Calculated properties

Within TASK, a regular Si–Si bond carrying 2 additional H atoms, near the SiO₂/Si-strained Si₀.₅Ge₀.₅(001) interface (1.6 angstroms inside the Si₀.₅Ge₀.₅ from interface 1) (remark: one site in one model; shallow levels aren't counted; includes a wider rearrangement of the stack; its depth differs with its charge) is found to have a defect charge q stable over the whole Si₀.₅Ge₀.₅ bandgap of 0.00 e.